Calculated properties

## gamma0-lithium zinc silicate, (021) facet, outermost layer 2 Li, subsurface 2 O
r²SCAN results
specific surface energy: 0.87 J m⁻²

## cubic ceria, iron dopant on a cerium site
r2SCAN with HSE06 band edges results
remark: further charges may be stable
no. of unpaired e⁻ (charge +4): 0.00
no. of unpaired e⁻ (charge +3): 1
no. of unpaired e⁻ (charge +1): 3
no. of unpaired e⁻ (charge 0): 4
no. of unpaired e⁻ (charge -1): 5
no. of unpaired e⁻ (charge -2): 4